First-principles data

(11-20) LaPd2Ga surface [R-3m, no. 166], film thickness 4.4 Å / DFT (r2SCAN) / surface energy σ: 1.13 J/m2
(001) Ca8PN4 surface [F-43m, no. 216], film thickness 15.7 Å / DFT (PBEsol) / surface energy σ: 0.47 J/m2
(11-20) Cs2SnHgBr6 surface [R-3, no. 148], film thickness 12.0 Å / HISS (remark: doubtful: it includes the strain energy of another functional's geometry) / surface energy σ: 0.06 J/m2
(10-10) Sc3Pt3CuGe2 surface [P-62m, no. 189], film thickness 11.4 Å / DFT (r2SCAN) / surface energy σ: 1.81 J/m2
MgCd2STe2 [Cm], (010) surface, 6.6 Å film / hybrid DFT (HSE06) / surface energy σ: 0.32 J/m2
(110) V5CoPt4 surface [P4/mmm, no. 123], film thickness 5.6 Å / r²SCAN+rVV10 / surface energy σ: 3.12 J/m2
(110) Heusler Rh2CuSn surface [Fm-3m, no. 225], film thickness 4.3 Å / hybrid DFT (HSE06) (remark: doubtful: it includes the strain energy of another functional's geometry) / surface energy σ: 1.79 J/m2
(0001) rhombohedral EuOF surface, film thickness 6.4 Å / WC (remark: doubtful: it includes the strain energy of another functional's geometry) / surface energy σ: 1.02 J/m2
MnSe2O5 [C2/c], (001) surface, 12.7 Å film / MACE-MPA-0 (machine-learned potential) / surface energy σ: 0.18 J/m2
(100) Ca2Au2Al surface [C2/c, no. 15], film thickness 19.7 Å / PET-OMat-S (machine-learned potential) / surface energy σ: 0.59 J/m2
(110) CaZn surface [Pm-3m, no. 221], film thickness 15.3 Å / DFT (PBEsol) / surface energy σ: 0.74 J/m2
(311) fcc Pt surface, film thickness 3.5 Å / hybrid DFT (HSE06) (remark: doubtful: it includes the strain energy of another functional's geometry) / surface energy σ: 1.92 J/m2 [lab value: Pt (Fm-3m): mean surface energy = 2.28 J/m² (solid at melting point)]
(010) PtSeTe surface [C2/m, no. 12], film thickness 4.0 Å / hybrid DFT (HSE06) (remark: doubtful: it includes the strain energy of another functional's geometry) / surface energy σ: 0.53 J/m2
(110) AuAgSb surface [F-43m, no. 216], film thickness 18.2 Å / optB86b-vdW (remark: doubtful: it includes the strain energy of another functional's geometry) / surface energy σ: 0.69 J/m2
(10-11) Mg4YCu2 surface [R-3m, no. 166], film thickness 8.1 Å / OFR2 (remark: doubtful: it includes the strain energy of another functional's geometry) / surface energy σ: 1.00 J/m2
Y2Rh3Si [P63/mmc], (10-10) surface, 9.5 Å film / SG4 (remark: doubtful: it includes the strain energy of another functional's geometry) / surface energy σ: 1.92 J/m2
(111) Fr2WBr6 surface [Fm-3m, no. 225], film thickness 6.2 Å / r²SCAN+rVV10 / surface energy σ: 0.17 J/m2
(110) Ru4Ir4Co surface [I4/mmm, no. 139], film thickness 11.3 Å / PET-OMat-S (machine-learned potential) / surface energy σ: 3.14 J/m2
(110) half-Heusler CaAuBi surface, film thickness 9.7 Å / DFT (PBEsol) / surface energy σ: 0.74 J/m2
Sc5Ru4Rh [P4/mmm], (110) surface, 9.0 Å film / r²SCAN+SOC (remark: doubtful: it includes the strain energy of another functional's geometry) / surface energy σ: 2.02 J/m2
(11-20) HfAuAl surface [P-6m2, no. 187], film thickness 4.4 Å / DFT (r2SCAN) / surface energy σ: 1.72 J/m2
(110) SrMg2Y surface [P4/mmm, no. 123], film thickness 5.6 Å / optB88-vdW (remark: doubtful: it includes the strain energy of another functional's geometry) / surface energy σ: 0.81 J/m2
(001) LaCo4B4 surface [P4_2/n, no. 86], film thickness 3.8 Å / HISS (remark: doubtful: it includes the strain energy of another functional's geometry) / surface energy σ: 2.75 J/m2
(11-20) MgCdHg2Te4 surface [R3m, no. 160], film thickness 6.9 Å / WC (remark: doubtful: it includes the strain energy of another functional's geometry) / surface energy σ: 0.33 J/m2